DFT results

- BaSrMgSbAs (space group Cmc21): r²SCAN+rVV10 vibrational Helmholtz free energy at 50 K 22 meV/atom, vibrational Helmholtz free energy at 100 K 17 meV/atom, vibrational Helmholtz free energy at 200 K -9 meV/atom, vibrational Helmholtz free energy at 298 K -46 meV/atom, vibrational Helmholtz free energy at 600 K -202 meV/atom, vibrational Helmholtz free energy at 1000 K -470 meV/atom
- monoclinic Cu$_2$ZnSiTe$_2$Se$_2$ (space group C2, No. 5), temp. 300 K: r2SCAN 50% quantile of the κ$_L$-weighted phonon frequency distribution for a 100 nm grain size 45 1/cm, 90% quantile of the κ$_L$-weighted phonon frequency distribution for a 100 nm grain size 97 1/cm
- monoclinic thallium mercury palladium chloride Tl$_2$Hg$_2$PdCl$_8$ (space group C2/m, No. 12): r²SCAN+rVV10 thallium phonon band centre 41 1/cm, mercury phonon band centre 67 1/cm, palladium phonon band centre 155 1/cm, chlorine phonon band centre 165 1/cm
- orthorhombic Cs$_5$Nb$_2$S$_4$Cl$_9$ (space group Immm, No. 71): r²SCAN and r²SCAN+rVV10 ε$_s$ 6
- monoclinic silver bismuth cadmium oxide Ag$_3$BiCd$_2$O$_6$ (space group C2/m, No. 12): HSE06 + SOC undoped thermopower at 600 K with ∇T along the direction of best electrical conduction -396 μV/K, undoped thermopower at 900 K with ∇T along the direction of best electrical conduction -276 μV/K, S (undoped, second-best conducting axis, 600 K) -331 μV/K, S (undoped, second-best conducting axis, 900 K) -211 μV/K, undoped Seebeck coefficient along the third-best conducting direction at 600 K -326 μV/K, undoped Seebeck coefficient along the third-best conducting direction at 900 K -192 μV/K
- tetragonal Ba$_8$Bi$_4$H$_2$O (space group I4/mmm, No. 139), p-type transport: r²SCAN + SOC (remark: The undoped crystal's own electrons and holes change the coefficient by 10 μV/K or more up to 10¹⁸ per cm³ at 600 K and up to 10¹⁹ at 900 K, and the second set's often at heavier doping and lower temperature too. Those values hang on the gap, and on giving electrons and holes the same relaxation time. r2SCAN usually makes a gap too narrow. HSE06 gives these bands a gap of 0.47 eV) absolute Seebeck coefficient S(T = 900 K) at doping level N = 1e+18 cm⁻³ 87 μV/K, absolute Seebeck coefficient S(T = 900 K) at doping level N = 1e+19 cm⁻³ 226 μV/K, absolute Seebeck coefficient S(T = 900 K) at doping level N = 1e+20 cm⁻³ 138 μV/K
- LiSr2Be(B2O5)(BO3) (space group P21/c): r2SCAN (remark: without LO-TO splitting) highest Γ-point phonon frequency 1456 1/cm
- orthorhombic BaTiO$_3$: r2SCAN average electronic contribution to the dielectric constant 5.30, mean energy ⟨ħω⟩ of the polar phonon modes 72 meV, mean phonon energy 40 meV; vs expt.: BaTiO3 (P4mm): electronic permittivity 5.4
- orthorhombic scandium germanide ScGe$_2$ (space group Cmcm, No. 63): r2SCAN average second-order on-site IFC of Sc atoms 121 N/m, average second-order on-site IFC of Ge atoms 100 N/m
- orthorhombic cesium palladium antimonide Cs$_2$PdSb$_2$ (space group Cmcm, No. 63), temp. 300 K: r²SCAN+rVV10 frequency below which phonons contribute 50% of κ$_L$ 23 1/cm, frequency below which phonons contribute 90% of κ$_L$ 168 1/cm
- MgAuF5 (space group P-1), at 300 K: r2SCAN κ$_L$ 4.4 W/(m·K), lattice thermal conductivity without isotope scattering 4.4 W/(m·K), lattice thermal conductivity at a grain size of 100 nm 3.6 W/(m·K), lattice thermal diffusivity α$_L$ 1.7 mm²/s, C$_V$ 2.50 MJ/(m³ K), anharmonic phonon linewidth as a percentage of phonon frequency (weighted by heat capacity) 3.7
- trigonal SrAl$_2$Ge$_2$O$_8$ (space group P$\bar{3}$, No. 147): r2SCAN Frohlich constant for electrons 2.62, electron-polaron binding energy E$_b$ 148 meV, electron polaron effective mass 0.76 m₀, hole Fröhlich parameter α$_h$ 11.9, average LO phonon energy 54 meV
- cubic strontium iron hydride Sr$_2$FeH$_6$ (space group Fm$\bar{3}$m, No. 225): r2SCAN strontium phonon band centre 127 1/cm, iron phonon band centre 248 1/cm, hydrogen phonon band centre 1071 1/cm
- rhombohedral GeNb$_2$O$_6$ (space group R3m, No. 160): r2SCAN vibrational Helmholtz free energy at 50 K 64 meV/atom, vibrational Helmholtz free energy at 100 K 62 meV/atom, vibrational Helmholtz free energy at 200 K 52 meV/atom, vibrational Helmholtz free energy at 298 K 34 meV/atom, vibrational Helmholtz free energy at 600 K -57 meV/atom, vibrational Helmholtz free energy at 1000 K -234 meV/atom
- monoclinic Zn$_3$TeSe$_2$ (space group Cc, No. 9), p-type transport: HSE06 + SOC absolute Seebeck coefficient S(T = 900 K) at doping level N = 1e+18 cm⁻³ 644 μV/K, absolute Seebeck coefficient S(T = 900 K) at doping level N = 1e+19 cm⁻³ 447 μV/K, absolute Seebeck coefficient S(T = 900 K) at doping level N = 1e+20 cm⁻³ 258 μV/K, absolute Seebeck coefficient S(T = 900 K) at doping level N = 1e+21 cm⁻³ 104 μV/K
- orthorhombic BaAu$_2$SiSe$_4$ (space group I222, No. 23): r²SCAN+rVV10 and r²SCAN position of the strongest Raman peak 190 1/cm, integrated intensity of the strongest Raman line as a percentage of the total 42, scattering efficiency per unit path length and solid angle of the strongest Raman peak 3100 ×10⁻⁹ per cm per sr, Raman efficiency summed over all modes 7200 ×10⁻⁹ per cm per sr, average electronic contribution to the dielectric constant 6.83